When In9Cu2La3 [Immm, No. 71] is calculated with r2SCAN, the mean Bader charge (La) is 1.36 e, the mean Bader charge (Cu) is -0.42 e and the mean Bader charge (In) is -0.36 e. When sperrylite (PtAs2) is calculated with r2SCAN, the mean Bader charge (Pt) is -0.34 e and the mean Bader charge (As) is 0.17 e. When Ru2PdGa3 [P4/mmm] is calculated with r2SCAN, the mean Bader charge (Ru) is -0.61 e, the mean Bader charge (Pd) is -0.52 e and the mean Bader charge (Ga) is 0.58 e. We ran r2SCAN on PdIr4La6 [I-42m, No. 121] and found that its mean Bader charge (La) is 1.31 e, its mean Bader charge (Ir) is -1.75 e and its mean Bader charge (Pd) is -0.88 e. We ran r2SCAN+rVV10 on C14H10O6U [C2/m, No. 12] and found that its mean Bader charge (U) is 3.11 e, its mean Bader charge (H) is 0.07 e, its mean Bader charge (C) is 0.22 e and its mean Bader charge (O) is -1.14 e. When Tl4CdU3O12 [Im-3m] is calculated with r2SCAN, the mean Bader charge (Tl) is 0.78 e, the mean Bader charge (Cd) is 1.39 e, the mean Bader charge (U) is 2.98 e and the mean Bader charge (O) is -1.12 e. We ran r2SCAN on LiBePO4 [R3] and found that its mean Bader charge (Li) is 0.90 e, its mean Bader charge (Be) is 1.78 e, its mean Bader charge (P) is 3.91 e and its mean Bader charge (O) is -1.65 e. When Ni9Mn2Ta [P4/mmm, No. 123] is calculated with r2SCAN, the mean Bader charge (Ta) is 1.36 e, the mean Bader charge (Mn) is 0.69 e and the mean Bader charge (Ni) is -0.30 e. We ran r2SCAN on FeMn [Cm, No. 8] and found that its mean Bader charge (Mn) is 0.18 e and its mean Bader charge (Fe) is -0.18 e. We ran r2SCAN+rVV10 on ordered Rb0.5Li0.5NpTe2 [Cmcm, No. 63] and found that its mean Bader charge (Rb) is 0.79 e, its mean Bader charge (Li) is 0.87 e, its mean Bader charge (Np) is 1.67 e and its mean Bader charge (Te) is -1.25 e. We ran r2SCAN on CoHfB3 [Cmcm, No. 63] and found that its mean Bader charge (Hf) is 1.76 e, its mean Bader charge (Co) is 0.20 e and its mean Bader charge (B) is -0.65 e. We ran r2SCAN on CeRbON [R3m, No. 160] and found that its mean Bader charge (Rb) is 0.78 e, its mean Bader charge (Ce) is 2.11 e, its mean Bader charge (O) is -1.32 e and its mean Bader charge (N) is -1.57 e. We ran r2SCAN on Zr2Zn [Cmcm] and found that its mean Bader charge (Zr) is 0.61 e and its mean Bader charge (Zn) is -1.23 e. When AuCuPd2Ti [P21/m, No. 11] is calculated with r2SCAN, the mean Bader charge (Ti) is 1.57 e, the mean Bader charge (Pd) is -0.47 e, the mean Bader charge (Cu) is 0.05 e and the mean Bader charge (Au) is -0.67 e. We ran r2SCAN on ZnAg2O4 [I41/a, No. 88] and found that its mean Bader charge (Ag) is 1.12 e, its mean Bader charge (Zn) is 1.40 e and its mean Bader charge (O) is -0.91 e. We ran r2SCAN on Mg3Ir3Ga2 [Immm] and found that its mean Bader charge (Mg) is 1.61 e, its mean Bader charge (Ir) is -1.83 e and its mean Bader charge (Ga) is 0.33 e. We ran r2SCAN on Cr8FeCo2CuS16 [R3m, No. 160] and found that its mean Bader charge (Cu) is 0.60 e, its mean Bader charge (Co) is 0.96 e, its mean Bader charge (Fe) is 1.22 e, its mean Bader charge (Cr) is 1.41 e and its mean Bader charge (S) is -0.94 e. We ran r2SCAN+U on Sn3MnK2O8 [R3m, No. 160] and found that its mean Bader charge (K) is 0.87 e, its mean Bader charge (Mn) is 1.51 e, its mean Bader charge (Sn) is 2.49 e and its mean Bader charge (O) is -1.34 e. When PbPd5P [P4/mmm, No. 123] is calculated with r2SCAN, the mean Bader charge (Pd) is -0.13 e, the mean Bader charge (Pb) is 0.59 e and the mean Bader charge (P) is 0.04 e. When FeMn2Cr [P4/mmm, No. 123] is calculated with r2SCAN, the mean Bader charge (Cr) is 0.23 e, the mean Bader charge (Mn) is 0.11 e and the mean Bader charge (Fe) is -0.45 e. We ran r2SCAN+rVV10 on C10H22N4S2 [P21/c, No. 14] and found that its mean Bader charge (C) is 0.25 e, its mean Bader charge (H) is 0.11 e, its mean Bader charge (N) is -1.27 e and its mean Bader charge (S) is 0.14 e. We ran r2SCAN on L12 Pt3Ga [Pm-3m] and found that its mean Bader charge (Pt) is -0.33 e and its mean Bader charge (Ga) is 0.99 e. We ran r2SCAN on PdNi2Ti2 [P4/mbm, No. 127] and found that its mean Bader charge (Ti) is 1.44 e, its mean Bader charge (Ni) is -1.02 e and its mean Bader charge (Pd) is -0.83 e. We ran r2SCAN+rVV10 on Cu2TlCsSe2 [Cmcm, No. 63] and found that its mean Bader charge (Cs) is 0.77 e, its mean Bader charge (Tl) is 0.45 e, its mean Bader charge (Cu) is 0.19 e and its mean Bader charge (Se) is -0.81 e. When C10H22O4 [P21/c, No. 14] is calculated with r2SCAN+rVV10, the mean Bader charge (C) is 0.21 e, the mean Bader charge (H) is 0.12 e and the mean Bader charge (O) is -1.20 e. When TaFeB2 [Pnma] is calculated with r2SCAN, the mean Bader charge (Ta) is 1.58 e, the mean Bader charge (Fe) is 0.16 e and the mean Bader charge (B) is -0.87 e. We ran r2SCAN on SrMg3Ag2 [P6/mmm] and found that its mean Bader charge (Sr) is 1.35 e, its mean Bader charge (Mg) is 1.17 e and its mean Bader charge (Ag) is -2.42 e. When ordered Ba0.75Sr0.25Al2 [R3m, No. 160] is calculated with r2SCAN, the mean Bader charge (Ba) is 0.97 e, the mean Bader charge (Sr) is 1.24 e and the mean Bader charge (Al) is -0.52 e. We ran r2SCAN on Ni4RuAl5 [P4/mmm] and found that its mean Bader charge (Ni) is -1.75 e, its mean Bader charge (Ru) is -2.49 e and its mean Bader charge (Al) is 1.90 e. When Ir3UB2 [P6/mmm, No. 191] is calculated with r2SCAN, the mean Bader charge (U) is 1.66 e, the mean Bader charge (Ir) is -0.57 e and the mean Bader charge (B) is 0.03 e. We ran r2SCAN on Zn9Pt2La [I41/amd, No. 141] and found that its mean Bader charge (La) is 1.50 e, its mean Bader charge (Pt) is -1.25 e and its mean Bader charge (Zn) is 0.11 e. When SnRh5YP2 [P4/mmm, No. 123] is calculated with r2SCAN, the mean Bader charge (Y) is 1.85 e, the mean Bader charge (Rh) is -0.40 e, the mean Bader charge (Sn) is 0.83 e and the mean Bader charge (P) is -0.33 e.